Simulation summary

1. Co16Zr6As7 (Fm-3m, cubic): a learned potential, quasi-harmonic to first order, on a structure that the potential relaxed and DFT didn't mean linear thermal expansion at 300 K by a learned potential 10.6 10⁻⁶/K, mean linear thermal expansion from 300 to 1000 K by a learned potential 11.3 10⁻⁶/K, mean Grüneisen parameter at 300 K by a learned potential 2.13, thermal pressure coefficient at 300 K by a learned potential 6.25 MPa/K, thermal expansion along a at 300 K by a learned potential 10.6 10⁻⁶/K, thermal expansion along b at 300 K by a learned potential 10.6 10⁻⁶/K